Cu2HfSe3 (C2/m), Mg substituting for Cu (Mg_Cu), most favourable growth environment for this defect, position 4i, (x, y, z) = (0.04, 0, 0.16) / r2SCAN with HSE06 band edges / defect formation energy of the +1 charge state for E_F at the valence band edge: 0.47 eV / defect formation energy of the 0 charge state for E_F at the valence band edge: 1.68 eV
Ba(NH3)2Br2 (R-3m) / r2SCAN+rVV10 / exfoliation energy (E_exf): 24.5 meV/Å^2 / exfoliation energy: 58 meV atom⁻¹ / exfoliation energy without layer relaxation: 30.3 meV/Å^2 / monolayer E_vac − E_VBM: 5.61 eV
zincblende indium phosphide (F-43m), Cu substituting for In (Cu_In) / DD-RSH-CAM (remark: further charges may be stable) / E_ZPL (hole capture, initial charge -2): 1.23 eV / reorganization energy for hole capture by the q = -2 defect: 0.19 eV / average vibrational quantum for hole capture by a center of charge -2: 25 meV / lower bound on the electron–phonon coupling strength (Huang–Rhys S) for hole capture at defect charge -2: 7.4 / crossing-point barrier for nonradiative multiphonon hole capture by the center in charge state -2: 1.45 eV / photoluminescence peak energy for radiative recombination of a valence-band hole with the defect in charge state -2: 1.04 eV
(1 1 0) Mg3Fe2O7 surface (Cmc2_1), outermost layer O, subsurface Mg and O, from the bulk band edges / hybrid DFT (HSE06) / CBM depth below vacuum: 5.34 eV
α-calcium fluoride, F interstitial (F_i) / hybrid DFT (HSE06) / (-1/0) acceptor level above the valence band: 1.97 eV / (-1/0) acceptor level below the conduction band: 7.48 eV
Mo2SeS3 (P3m1), Ni substituting for Mo (Ni_Mo), 1b position, fractional coordinates 1/3, 2/3, 0.49 / r2SCAN+rVV10 with HSE06 band edges / (0/+1) donor level above the valence band: 0.16 eV / (0/+1) donor level below the conduction band: 1.01 eV / (-1/0) acceptor level above the valence band: 0.72 eV / (-1/0) acceptor level below the conduction band: 0.45 eV
(21-31) zinc silicate-I surface, outermost layer Zn, subsurface Zn and 3 O, from the bulk band edges / DFT (r2SCAN) / CBM depth below vacuum: 4.09 eV
Zn2VN3 (Cmc2_1), antisite vanadium on the Zn sublattice / r2SCAN with HSE06 band edges (remark: further charges may be stable) / (+2/+3) triple donor level above the valence band: 1.09 eV / (+2/+3) triple donor level below the conduction band: 1.26 eV / (+1/+2) double donor level above the valence band: 1.44 eV / (+1/+2) double donor level below the conduction band: 0.90 eV